Calculated properties

With r2SCAN+D4, we obtain for orthorhombic CaIn₂O₄ (Cmcm) ((100) biaxial strain, ε = +1.5%) an average volume per atom of 12.8 Å³/atom.